Calculated properties

We ran RPBE//rev-vdW-DF2 on CpH adsorbed on N-terminated ε-TaN(10-11) (remark: the same calculation in rev-vdW-DF2 missed its lab check on binding energies) and found that its harmonic Gibbs free energy of adsorption at 10 Pa and 200 °C is 0.18 eV, its harmonic Gibbs free energy of adsorption at 10 Pa and 300 °C is 0.47 eV and its harmonic Gibbs free energy of adsorption at 10 Pa and 400 °C is 0.76 eV.
We ran PBEsol on the Σ13 (320)[001] symmetric tilt grain boundary in rock-salt ZrN (remark: not checked against measurements) and found that its GBE (grain boundary energy) is 2.162 J/m^2.
When a short-circuited Pt(001)/PbTiO3(001)/Pt(001) capacitor with a tetragonal P4mm film (25 cation planes thick, ending in TiO2, fcc Pt strained to fit the film, abrupt single-domain model) is calculated with PBEsol on r²SCAN+rVV10 geometries (remark: the same calculation in HSE06 missed its lab check; a band edge may be pinned at the Fermi level), the Φn (P pointing away from the interface) is 0.70 eV, the electron SBH at the interface on the head side of the polarization vector is 0.27 eV, the Φp (P pointing away from the interface) is 0.99 eV and the EF − EV at the interface that the polarisation points towards is 1.43 eV.
When layered hexagonal AlN held planar, containing substitutional oxygen on 12.5% of anion sites compensated by vacancies on 4.17% of cation sites (no applied stress or strain, modeled with an Al46N42O6 cell) is calculated with HSE06 on r²SCAN+rVV10 geometries (remark: not checked against measurements), the total energy relative to the wurtzite structure is 181.3 meV per formula unit.
We ran binary-encounter-Bethe (BEB) theory on Hartree-Fock orbitals with an ωB97M-V threshold on gaseous LaCl2(NCO) (name: dichloro(isocyanato)lanthanum) (remark: not checked against measurements; Hartree-Fock's electronic state may differ from DFT's) and found that its total electron-impact ionization cross section at 100 eV is 14.5 Å², its total electron-impact ionization cross section at 200 eV is 11.6 Å², its total electron-impact ionization cross section at 500 eV is 6.87 Å² and its total electron-impact ionization cross section at 1000 eV is 4.17 Å².
We ran LC-ωPBE-D3(BJ)/SMD//B3LYP-D4 with no outer waters on the aqueous conversion of [VO2(C6H5O2)(OH)]⁻ (tetrahedral, singlet, ligand bound by 1 phenolic O, protonated at phenolic O) to [VO(C6H4O2)(OH)2(H2O)]⁻ (octahedral, singlet, ligand bound by 2 phenolic O) (balanced by liquid water; ligand, in any protonation state: catecholate) (remark: not checked against measurements) and found that its standard Gibbs energy difference (products − reactants) at 25 °C is 27.5 kJ/mol.
When Al(C2H5)Cl(ads) → Al(C2H5)(ads) + Cl(ads) on Al3Sc(111) with mixed Al/Sc termination is calculated with optB88-vdW//rev-vdW-DF2 (remark: this method puts whole depositions too far uphill), the reaction energy at infinite separation of the adsorbed species is 0.06 eV.
We ran DD-PBE0 on HSE06 geometries on the complex formed by a substitutional nitrogen impurity at the oxygen site and an oxygen vacancy (NO–VO) in rutile O2Sn (#136) (charge +2, spin 1/2, about C2v symmetry, nucleus: Sn with 4 O at 1.96 to 2.04 Å and 1 N at 2.07 Å, 2.07 Å from the atom with the most spin, mean of 2 alike) (remark: the isotropic part lacks core polarization) and found that its a_iso(¹¹⁹Sn) is 435 MHz and its anisotropic ¹¹⁹Sn hyperfine coupling constant b (A∥ = a + 2b) is 10.5 MHz.